{"formula": "Ti₂MnFeRu₄", "sg": "I4/mmm, no. 139", "xc": "r²SCAN", "volume [Å³/atom]": 13.8}
{"formula": "MgAu₂Sn", "sg": "Fm3̄m, no. 225", "xc": "PET-OMat-S (machine-learned potential)", "bulk modulus [GPa]": 76}